YBiO4 in P2/c, monoclinic by r2SCAN meta-GGA -> bulk modulus B 134 GPa
Zn4B6O13 in I-43m by r2SCAN meta-GGA -> r2SCAN-calculated ε_inf 3.11